Simulation summary

beryllium monoxide (BeO) in Pbam by r2SCAN meta-GGA → density 2.98 g cm⁻³, ΔE vs. competing phases 17 meV per atom, cohesive energy 6.28 eV/atom [measured: BeO (P63mc): density = 3 g/cm³ (fiber); BeO (hexagonal, P63mc): cohesive energy = 6.07 eV per atom (atomization enthalpy at 298 K, thermochemical cycle)]
Ca4NCl5 in C2/m by r2SCAN meta-GGA → density 2.44 g cm⁻³, ΔE vs. competing phases 33 meV per atom, cohesive energy 4.30 eV/atom
CLaNb₂Si₂ in P4/mmm by r2SCAN+rVV10 → density 6.16 g cm⁻³, ΔE vs. competing phases 75 meV per atom, cohesive energy 6.53 eV/atom, electronic DOS g(EF) 0.55 per eV per atom
CsCuHF5 in Ama2 by r2SCAN meta-GGA → density 3.75 g cm⁻³, ΔE vs. competing phases 34 meV per atom, cohesive energy 3.45 eV/atom
Mn₂Si₂Th in I4/mmm by r2SCAN meta-GGA → density 7.49 g cm⁻³, ΔE vs. competing phases -105 meV per atom, cohesive energy 4.98 eV/atom, electronic DOS g(EF) 0.36 per eV per atom
BaIn₂P in P4/nmm by r2SCAN meta-GGA → density 5.17 g cm⁻³, ΔE vs. competing phases 86 meV per atom, cohesive energy 3.23 eV/atom, electronic DOS g(EF) 0.31 per eV per atom
B₂Rh₃Sc in P6/mmm by r2SCAN+rVV10 → density 8.34 g cm⁻³, ΔE vs. competing phases 25 meV per atom, cohesive energy 6.41 eV/atom, electronic DOS g(EF) 0.36 per eV per atom
dicopper sulfide (Cu₂S) in Fm-3m by r2SCAN meta-GGA → density 6.26 g cm⁻³, ΔE vs. competing phases 97 meV per atom, cohesive energy 3.71 eV/atom, electronic DOS g(EF) 0.01 per eV per atom [measured: density = 5.6 g/cm³ (β, cubic CaF2 type); Cu2S (phase not stated): cohesive energy = 3.55 eV per atom (heats of formation)]
LiRhAl2 in Fm-3m by r2SCAN meta-GGA → density 5.05 g cm⁻³, ΔE vs. competing phases -30 meV per atom, cohesive energy 4.29 eV/atom, electronic DOS g(EF) 0.35 per eV per atom
HgPd2Se3 in R-3m by r2SCAN+rVV10 → density 7.54 g cm⁻³, ΔE vs. competing phases 73 meV per atom, cohesive energy 3.26 eV/atom
calcium diantimonide (CaSb₂) in P2₁/m by r2SCAN+rVV10 → density 5.46 g cm⁻³, ΔE vs. competing phases 1 meV per atom, cohesive energy 3.32 eV/atom, electronic DOS g(EF) 0.20 per eV per atom
K₂SiTe₃ in P-1 by r2SCAN meta-GGA → density 3.50 g cm⁻³, ΔE vs. competing phases 8 meV per atom, cohesive energy 2.99 eV/atom
NaIr2B2 in Fddd by r2SCAN meta-GGA → density 9.99 g cm⁻³, ΔE vs. competing phases -24 meV per atom, cohesive energy 5.94 eV/atom, electronic DOS g(EF) 0.22 per eV per atom
BiO₄Pa in R-3m by r2SCAN+rVV10 → density 10.19 g cm⁻³, ΔE vs. competing phases -73 meV per atom, cohesive energy 6.33 eV/atom
PbS in Immm by r2SCAN meta-GGA → density 6.98 g cm⁻³, ΔE vs. competing phases 31 meV per atom, cohesive energy 3.52 eV/atom [measured: PbS (Fm-3m): cohesive energy = 570 kJ/mol, or 2.95 eV per atom (heats of formation); PbS (cubic, Fm-3m): density = 7.6 g/cm³ (298 K)]
AlMo₂Ti in Fm-3m by r2SCAN meta-GGA → density 7.19 g cm⁻³, ΔE vs. competing phases 336 meV per atom, cohesive energy 4.86 eV/atom, electronic DOS g(EF) 1.43 per eV per atom
PbBr2O4 in Fddd by r2SCAN meta-GGA → density 6.04 g cm⁻³, ΔE vs. competing phases 313 meV per atom, cohesive energy 2.57 eV/atom
Lu₂RuZn in P4/mmm by r2SCAN meta-GGA → density 11.02 g cm⁻³, ΔE vs. competing phases 28 meV per atom, cohesive energy 4.57 eV/atom, electronic DOS g(EF) 0.62 per eV per atom
Pt₃Sc₄ in P4/mmm by DFT (PBEsol) → density 9.43 g cm⁻³, electronic DOS g(EF) 1.06 per eV per atom
InRbS₂ in I4/mcm by r2SCAN+rVV10 → density 4.10 g cm⁻³, ΔE vs. competing phases 24 meV per atom, cohesive energy 3.56 eV/atom
Mg2FeRuB2 in F222 by r2SCAN meta-GGA → density 5.05 g cm⁻³, ΔE vs. competing phases 173 meV per atom, cohesive energy 4.53 eV/atom, electronic DOS g(EF) 0.23 per eV per atom
1T-rhodium ditelluride in P-3m1 by r2SCAN+rVV10 → density 8.22 g cm⁻³, ΔE vs. competing phases 37 meV per atom, cohesive energy 4.02 eV/atom, electronic DOS g(EF) 0.54 per eV per atom [measured: density = 8.26 g/cm³ (X-ray density)]
NaZn13-type BaCu₁₃ by r2SCAN meta-GGA → density 8.19 g cm⁻³, ΔE vs. competing phases -3 meV per atom, cohesive energy 3.77 eV/atom, electronic DOS g(EF) 0.33 per eV per atom
Al₂Rh₃Zn in P-3m1 by r2SCAN meta-GGA → density 8.98 g cm⁻³, ΔE vs. competing phases -2 meV per atom, cohesive energy 5.14 eV/atom, electronic DOS g(EF) 0.20 per eV per atom
InPt₂Y₂ in P4/mbm by r2SCAN meta-GGA → density 10.31 g cm⁻³, ΔE vs. competing phases 31 meV per atom, cohesive energy 5.59 eV/atom, electronic DOS g(EF) 0.59 per eV per atom
Ge2PoI2 in R3m by r2SCAN+rVV10 → density 5.92 g cm⁻³, ΔE vs. competing phases 80 meV per atom, cohesive energy 2.80 eV/atom
chromium(III) oxide chloride (CrOCl) in Pmmn by r2SCAN+U+rVV10 → density 3.62 g cm⁻³, ΔE vs. competing phases 24 meV per atom [measured: density = 3.5 g/cm³]
pyrochlore samarium dititanate by r2SCAN meta-GGA → density 6.31 g cm⁻³
CaNaSb in P4/nmm by r2SCAN+rVV10 → density 2.98 g cm⁻³, cohesive energy 2.87 eV/atom
La₂O₆SiZn in R-3 by r2SCAN meta-GGA → density 6.90 g cm⁻³, cohesive energy 6.23 eV/atom
HfMoTi in Cmcm by r2SCAN meta-GGA → density 9.91 g cm⁻³, ΔE vs. competing phases 57 meV per atom, cohesive energy 5.59 eV/atom, electronic DOS g(EF) 1.05 per eV per atom
Li3BaZn2 in Cmcm by r2SCAN meta-GGA → density 3.38 g cm⁻³, cohesive energy 1.71 eV/atom